First-principles data

When N substituting for the C atom at a dangling-bond site (three Si back bonds) near the interface between SiO<sub>2</sub> and the polar faces of 4H-SiC (0.9 Å from the SiO<sub>2</sub>/4H-SiC(000-1) C-face interface (interface 2), on the 4H-SiC side) is calculated with HSE06 (remark: one site in one model), the length of the N atom's shortest bond, to Si (charge state 0) is 1.768 Å.